Computed values

Zr5N2 (C2/c), interstitial P by r²SCAN → Eb of one added P atom 1.51 eV, relaxation volume of one P interstitial 13.8 Å^3, change in total magnetic moment of the cell on adding one P atom 0.00 μB
(100) NbZrNa3Si3O12 surface (Cc) by r2SCAN+rVV10 → surface energy γ 1.14 J/m2
(112) In2CuSc surface (I4/mmm) by r2SCAN+rVV10 → surface energy γ 1.32 J/m2
SnGeS2 (Pmc21) by r²SCAN → mass density 4.49 g/cc, E_compound − E_competing phases 35 meV/atom, cohesive energy (E_coh) 3.61 eV/atom
ScWSi (P-62m) by r²SCAN → shear modulus μ 79 GPa, E 203 GPa
ordered Bi2Te2.5S0.5 (R-3m) by r²SCAN → bulk modulus 21 GPa
matsubaraite (Ti5Sr4Si4O22) (C2/m) by r²SCAN → bulk modulus 141 GPa
KNH2 (P21/m) by HSE → computed electronic band gap 3.56 eV
CaGeO3 perovskite (Pnma) by r²SCAN → computed electronic band gap 2.88 eV
Os6Ca4O19 (I23) by r²SCAN → largest local moment 0.59 μB, saturation magnetization 0.00 T, magnetic energy difference ΔE = E_other − EFM (lowest-energy other order) -20 meV per magnetic atom
InScTe3 (Cmc21) by HSE → computed minimum direct band gap 1.27 eV, computed electronic band gap Eg with SOC included 0.86 eV
CaFe2I8 (P-3m1), (10-11) surface by r²SCAN → surface energy γ 0.09 J/m2
Ga2Gd (P6/mmm) by r²SCAN → magnetic moment per atom 0.00 μB/atom
(102) InPtMg surface (Pnma) by r²SCAN → surface energy γ 1.09 J/m2
Ni3Gd2 (Cmce) by r²SCAN → ΔHf -0.32 eV/atom
MgCs2Br4 (I4/mmm) by DD-RSH-CAM with spin-orbit coupling → computed difference between the lowest direct and fundamental band gaps (E_dir − Eg) in DD-RSH-CAM 0.12 eV
NiGe (P4/nmm) by r²SCAN → bulk modulus 150 GPa
ZnCd2MgS4 (I-42m) by HSE → computed minimum direct band gap 2.91 eV
perovskite RuCaO3, point defect He_i by r²SCAN (remark: in a cell of 20 atoms) → Eb of one added He atom -1.71 eV, relaxation volume of one He interstitial 3.9 Å^3
(11-20) Al10MgO16 surface (R3m) by r2SCAN+rVV10 → surface energy γ 2.23 J/m2
Ti3Ca2O8 (C2/m) by HSE → formation energy E_f of the most favorable swap defect between two different elements 2.59 eV
ZnCu2GeTe4 (I-42m), neutral point defect V_Te, in the tellurium-rich limit by r2SCAN+rVV10 → defect formation enthalpy ΔHf 2.12 eV
(111) W2PbO8 surface (P2/c) by r²SCAN → surface energy γ 0.52 J/m2
(111) GaZnAu surface (F-43m) by r²SCAN → surface energy γ 0.79 J/m2